Computed values

crystal  case  method  remark  result
H3O⁺-mediated Si–N hydrolysis in the SiN_x cluster model SiH(OH)2-NHSiH3 in aqueous acid  extra explicit waters: 3, etchant: 1 M, mechanism: associative  PBE0-D3(BJ)/SMD//B3LYP-D4  this method missed its lab check; the vibrations don't confirm a saddle; ωB97M-V's Si-N barriers are far below those from measured etch rates  ΔG‡(25 °C, largest rise from reactants or any earlier minimum) 41.8 kJ mol⁻¹; log10 of the Eyring rate constant per bond (s⁻¹) at 25 °C and 1 M etchant 5.5
reaction of HF2⁻(aq) with the low-k SiOCH model cluster Si(OSiH3)3-CH3 that cleaves the Si–C bond  extra explicit waters: 3, etchant: 1 M, mechanism: associative  PBE0-D3(BJ)/SMD//B3LYP-D4  this method missed its lab check  ΔG‡(25 °C, largest rise from reactants or any earlier minimum) 167.3 kJ mol⁻¹; log10 of the Eyring rate constant per bond (s⁻¹) at 25 °C and 1 M etchant -16.5
water attack on SiCl3-Cl with Si–Cl bond rupture in aqueous media  3 additional explicit water molecules, pure water, associative pathway, not the lowest one found  ωB97M-V/C-PCM//B3LYP-D4  this method missed its lab check  ΔG‡(25 °C, largest rise from reactants or any earlier minimum) 50.0 kJ mol⁻¹
the aqueous cleavage of the Hf-O bond of HfF3-OSi(OH)3 (a cluster model of a silicate of Hf) by H2O2 (keeping its O-O bond)  3 further explicit waters, etchant at 1 mol/L, a path on which the metal first binds the new group  r2SCAN-D4/SMD//B3LYP-D4  this method missed its lab check; the metal has fewer neighbors than in many solids, so may react far more easily than its film; the metal may hold too few waters; ωB97M-V's barriers on metals are below measured ones; forms with a further bridge, which can be much lower, were left out  ΔG‡(25 °C, largest rise from reactants or any earlier minimum) 49.0 kJ mol⁻¹; log10 of the Eyring rate constant per bond (s⁻¹) at 25 °C and 1 M etchant 4.2
the aqueous cleavage of the Si-O bond of Si(OH)2F-OSi(OH)3 (a cluster model of SiO2) by H2F3⁻  3 further explicit waters, etchant at 1 mol/L, an alternative to the lowest path found, associative path  PBE0-D3(BJ)/SMD//B3LYP-D4  this method missed its lab check  ΔG‡(25 °C, largest rise from reactants or any earlier minimum) 36.9 kJ mol⁻¹
aqueous cleavage of the Hf-O bond of Hf(OH)3-OZr(OH)3 (a cluster model of doped or mixed HfO2) by water  3 extra explicit H2O, pure water, hydrolysis reaction  ωB97M-V/C-PCM//B3LYP-D4  this method missed its lab check; the metal has fewer neighbors than in many solids, so may react far more easily than its film; the metal may hold too few waters; ωB97M-V's barriers on metals are below measured ones; forms with a further bridge, which can be much lower, were left out  ΔG‡(25 °C, largest rise from reactants or any earlier minimum) 69.1 kJ mol⁻¹; lg(k/s⁻¹) per bond from Eyring theory in pure H2O at 25 °C 0.7
the aqueous cleavage of the Si-Cl bond of Si(SiH3)3-Cl (a cluster model of silicon after a halogen's etch) by HF  3 further explicit waters, etchant at 1 mol/L, associative path  r2SCAN-D4/SMD//B3LYP-D4  this method missed its lab check; rough, as its top isn't a saddle; a lower path may exist  ΔG‡(25 °C, largest rise from reactants or any earlier minimum) 63.9 kJ mol⁻¹; log10 of the Eyring rate constant per bond (s⁻¹) at 25 °C and 1 M etchant 1.6
the aqueous cleavage of the Si-Si bond of SiH2(OH)-SiH2SiH3 (a cluster model of silicon) by OH⁻  3 further explicit waters, etchant at 1 mol/L, associative path  r2SCAN-D4/SMD//B3LYP-D4  this method missed its lab check  ΔG‡(25 °C, largest rise from reactants or any earlier minimum) 49.2 kJ mol⁻¹; log10 of the Eyring rate constant per bond (s⁻¹) at 25 °C and 1 M etchant 4.2